We ran HSE06 on vacant O site near the boundary between non-crystalline SiO2 and non-crystalline InGaZnO4 (2-coordinated site (all Si) in amorphous SiO2, 1.5 Å away from interface 2) (remark: one site in one model; the carrier is trapped on other atoms nearby) and found that its net spin moment (charge state 0) is 0.00 μB and its shortest distance across the vacancy, Si-Si (charge state 0) is 4.17 Å. We ran scalar-relativistic PBE0 on the Cd + Re system (two neutral atoms in free space) (lowest state found, referenced to the free atoms) (remark: not checked against measurements) and found that its interaction energy (0.9 Å apart) is 430.9 eV and its interaction energy (1 Å apart) is 267.6 eV. We ran optB88-vdW//rev-vdW-DF2 on ring-closed C(C(C)(CH))CHCHCCHCH adsorbed on ruthenium (10-11) (remark: the same calculation in rev-vdW-DF2 missed its lab check) and found that its formation energy (against CH4(g) and H2(g)) is 8.39 eV. We ran r²SCAN on r²SCAN+rVV10 geometries on an unsupported 6-cation-layer slab model of the rutile (P42/mnm) TiO2 (101) surface (cell: 2×1, cell area: 50 Å², HCl uptake: 2 per face per cell) (remark: not checked against measurements) and found that its surface energy (mean of both faces, relative to the crystal and free HCl at 0 K) is 0.24 J/m² and its energy change from the bare film (per HCl taken up, negative if favorable) is -1.554 eV. When a (111) slab in vacuum with 2 cation layers cut from bulk rhombohedral HfO2 (space group R3) (hkl for a 5.1 × 5.1 × 5.1 Å cell, adsorbate-free, P+ and P− faces assigned as cut) is calculated with r²SCAN+rVV10 (remark: not checked against measurements; the film left that phase as it relaxed, and what it became depends on the search; the k-mesh can miss a band edge), the ionisation energy (polarization's positive face) is 7.25 eV, the ionisation energy (polarization's negative face) is 7.25 eV, the electron affinity (polarization's positive face) is 2.21 eV, the electron affinity (polarization's negative face) is 2.21 eV and the calculated band gap (counting any surface states) is 5.05 eV. We ran optB88-vdW on rev-vdW-DF2 geometries on an ordered monolayer of the sulfonic acid C12H26O3S (R-SO3H → RSO3* + ½ H2, R = dodecyl) on bare W(110) (4.72 molecules per nm², 1 per cell) (remark: this kind of calculation missed its lab check; such changes were mostly too negative; noisy by about 0.05 eV) and found that its change in work function on coating is -3.43 eV. We ran PBE0-D3(BJ)//ωB97X-D3(BJ) on the H⁻ + HfO⁺ ion-pair channel of gas-phase Hf(O)H under electron impact (remark: not checked against measurements) and found that its thermochemical threshold energy at 0 K is 9.48 eV. We ran PBE0-D3(BJ) on the gas-phase reaction Sn(NEt2)4 → Sn(NEt2)3 + NEt2 and found that its Sn-N distance to the leaving ligand in the reactant is 2.047 Å, its total Wiberg-Mayer bond order to the leaving ligand is 0.76, its relaxed force constant of the bond that breaks is 237 N/m, its Bader charge on the leaving ligand in the reactant is -0.53 e and its electronic dissociation energy to unrelaxed fragments is 267 kJ/mol. We ran rev-vdW-DF2//r²SCAN+rVV10 on the reaction Sn (adatom) + Ga (top layer) → Sn (top layer) + Ga (adatom) (an adatom's exchange into the top layer) on clean GaSb(110) (1.58 nm² cell) (remark: not checked against measurements) and found that its reaction energy is -0.19 eV. When the reaction CHO2* + H2 → HCOOH + H* at a full inhibitor layer of HCOOH (bound by HCOOH + OH* → CHO2* + H2O; 1.4 per nm²) on methylated a-SiO2 representing SiOCH, with surface densities of 2.8 nm⁻² for Si-CH3 and 1.4 nm⁻² for OH (surface cell area 1.45 nm²) is calculated with r²SCAN+rVV10 (remark: one patch of a glass that a learned potential made; the slab may have a lower form), the Bader charge of the reacting Si atom at the transition state is 3.30 e. When the reaction Ir(EtCp)(cod)(g) + 15 NH3(g) → Ir(s) + 15 HCN(g) + 51/2 H2(g) (cod: 1,5-cyclooctadiene) is calculated with ωB97M-V with measured sublimation enthalpies (remark: this method missed its lab check), the reaction enthalpy at 298 K is 28.14 eV. When adsorbed MoCl5 on a fluorinated α-Al2O3 (0001) surface carrying 15.3 bridging F atoms per nm² (adsorbed without dissociation, 0.73/nm²) is calculated with RPBE-D3//r²SCAN+rVV10 (remark: not checked against measurements), the adsorption energy (negative if bound) is -0.41 eV. We ran B2GP-PLYP-D3(BJ)//ωB97X-D3(BJ) on the gas-phase dissociative ionization e⁻ + ZrH2F → ZrH2⁺ + F + 2 e⁻ (remark: not checked against measurements) and found that its thermochemical threshold energy at 0 K is 13.90 eV. When the ligand redistribution WF6(g) + TiCl4(g) → WClF5(g) + TiCl3F(g) is calculated with ωB97X-D3(BJ), the W-Cl distance (new bond in the first product) is 2.26 Å, the W-Cl Mayer bond order (new bond in the first product) is 1.21, the Hirshfeld charge on the W in the first product is 0.91 e, the Ti-F distance (new bond in the second product) is 1.73 Å, the Ti-F Mayer bond order (new bond in the second product) is 1.03 and the Hirshfeld charge on the Ti in the second product is 0.52 e. When the gas-phase dissociative ionization e⁻ + SnClBr2 → SnBr2⁺ + Cl + 2 e⁻ is calculated with ωB97M-V//ωB97X-D3(BJ) (remark: not checked against measurements), the thermochemical threshold energy at 0 K is 11.44 eV. When the gas-phase reaction PCl2(NHMe) → PCl2 + NHMe is calculated with ωB97M(2)//PBE0-D3(BJ) (remark: not checked against measurements), the bond dissociation enthalpy at 298 K is 331.9 kJ/mol. We ran r²SCAN+rVV10 on the reaction Cl* + AsH3 → AsH2* + HCl on Si(100)-(2×1):Cl with one Cl per dimer atom (surface cell area 1.18 nm²) (remark: this method missed its lab check on barriers) and found that its activation barrier (from the adsorbed state) is 1.13 eV and its transition-state energy (relative to the separated reactants) is 0.98 eV. When diffusion of the Al self-interstitial along the Σ11 (113)[1-10] symmetric tilt grain boundary in L12 Al3Sc is calculated with PBEsol (remark: not checked against measurements), the migration barrier (along [1-10]) is 0.71 eV, the migration barrier (along [33-2]) is 0.75 eV, the migration barrier in the easiest direction minus the bulk's is 0.67 eV and the migration barrier in the easiest direction minus the bulk's, plus the segregation energy is -0.81 eV. When the H interstitial near the SiO2/4H-SiC(1-100) interface (0.9 Å from interface 1 in a-SiO2, bonded to 1 O for q = +1 and to 1 O for q = -1) is calculated with HISS (remark: one site in one model; a metastable level in HSE06; the H stays a proton, with its electrons on the stack's own atoms; the same calculation in HSE06 missed its lab check), the transition level above valence band of 4H-SiC (+1/0) is 1.95 eV and the transition level above valence band of 4H-SiC (0/-1) is 2.09 eV. When Al on Zn's site next to interstitial O in InGaZnO4 [P2/m] (Ga and Zn ordered in rows, charge -1, C1 symmetry, local vibrational mode: the 2nd highest of 5 found about its light atoms) is calculated with r²SCAN (remark: its lab check passed, but had no case like this; further local modes may be missing), the isotope shift of the harmonic wavenumber (¹⁸O in place of ¹⁶O at an O 1.78 Å from the defect's Al) is -34.4 cm-1. When perovskite-phase SrTiO3 with Y occupying 3 of the Sr sites and Al occupying 3 of the Ti sites in 8 formula units (SQS, no configurational averaging, zero stress, space group: P1) is calculated with r²SCAN+rVV10 (remark: not checked against measurements), the effective coordination number of Y is 8.3, the largest displacement of Y from its ideal site is 0.29 Å, the mean bond length of Ti is 1.947 Å, the shortest bond of Ti is 1.874 Å, the effective coordination number of Ti is 5.9 and the largest displacement of Ti from its ideal site is 0.06 Å. We ran PBEsol on r²SCAN geometries on Cu at an Ta site in a-Ta50N32O18 (mean value over the sites sampled) (remark: not checked against measurements; a learned potential made the glass; only 2 sites gave a value; sites were chosen for an easy hop of the host's atom) and found that its barrier to hop into a neighbouring Ta vacancy is 1.00 eV and its activation energy of the vacancy hop relative to Ta's own (barrier difference less binding) is -0.91 eV. When the Cl⁻ + TaCl3(OCH2CF3)⁺ ion-pair channel of gas-phase TaCl4(OCH2CF3) under electron impact is calculated with ωB97M-V//ωB97X-D3(BJ) (remark: not checked against measurements), the thermochemical threshold energy at 0 K is 6.95 eV. We ran ωB97M-V/SMD//B3LYP-D4 on the aqueous cleavage of the Si-N bond of Si(OSiH3)2(OH)-NHSiH3 (a cluster model of silicon oxynitride) by acid hydrolysis with H3O⁺ (3 further explicit waters, etchant at 1 mol/L, associative path) (remark: this method missed its lab check; ωB97M-V's Si-N barriers are far below those from measured etch rates) and found that its Gibbs energy barrier at 25 °C (largest rise from the reactants or any minimum reached first) is 47.6 kJ/mol, its log10 of the Eyring rate per bond in s⁻¹ (25 °C, 1 mol/L of etchant) is 4.5 and its log10 of the second-order Eyring rate constant per bond in L mol⁻¹ s⁻¹ (25 °C, dilute limit) is 4.5.